## K3Ir2O6 in R-3, Ba substituting for K, 1 in 12
r²SCAN results
net spin moment of the cell: 1 μB
largest spin moment on one atom: 0.625 μB

## alpha-Cl3NY2, neutral missing Cl atom (8-fold site), 24 atoms per supercell
GGA-PBEsol results
remark: doubtful
net spin moment of the cell: 0.111 μB
largest spin moment on one atom: 0.005 μB